Simulation summary

## m-HfO2, Y_{Hf} defect
HSE06 results
remark: shallow levels aren't counted
lowest stable charge: -1 e

## ordered Hf0.5Zr0.5O2 (Pc, No. 7), F_{O}–V_{Hf}, long-range-ordered alloy
HSE06 results
remark: F_O–v_Hf can rearrange into a lower defect; shallow levels aren't counted
lowest stable charge: -3 e

## m-ZrO2, Mg_{Zr}–V_{O}
HSE06 results
remark: shallow levels aren't counted
lowest stable charge: -2 e